DFT results

transition-state theory on rev-vdW-DF2//r2SCAN+rVV10 gives bis(ethylcyclopentadienyl)ruthenium adsorbed on a full inhibitor layer of 1-octanethiol (bound by OctSH → C8H17S* + ½ H2; 6.1 per nm²), less one molecule per cell, on clean copper (111) surface (1.48 nm² supercell) (remark: not checked against measurements; with estimated vibrations) a log10 of the molecular desorption rate constant in s⁻¹ at 150 °C of 12.7. r2SCAN+rVV10 gives a full inhibitor layer of hexanethiol (bound by HexSH → C6H13S* + ½ H2) on TiN(100) (clean surface) (1.78 nm² supercell, coverage of 5.6 molecules/nm²) (remark: this method missed its lab check on layers' densities and losses) a mean ΔE_rxn per molecule of -1.67 eV and an adsorption reaction energy of the weakest-bound molecule in the layer (negative = exothermic) of -1.72 eV. ωB97M-V//r2SCAN+rVV10 gives the etch step (*Ge)2SiF2 + HF(g) → (*Ge)SiF3 + *GeH (HF breaking the Si-Ge back bond; once the site has reacted with 1 F2; Ge in place of two of the site's Si neighbours) on Si(100)-(2×1), with one F on each dimer atom (1.18 nm² cell) (remark: r2SCAN+rVV10 missed its lab check on barriers) a forward activation barrier starting from the adsorbed reactant of 1.56 eV, a transition state energy with respect to the separated reactants of 1.22 eV, an Eb,rev of 2.35 eV and an overall barrier height, max(Ej − Ei) for state j after state i of 1.56 eV. rev-vdW-DF2 with HSE06 band edges gives the Li interstitial in zinc-blende boron phosphide (using elemental reference phases for the atomic chemical potentials) (remark: a lower state may be missing; not checked against measurements) a ΔHf (EF = E_VBM + Eg/2) of 1.26 eV and an equilibrium charge state for a mid-gap Fermi level of 1 e.